Calculated properties

- ZrW2S5Se [Cm], at 4.5 GPa: rVV10 volume 19 Å³ per atom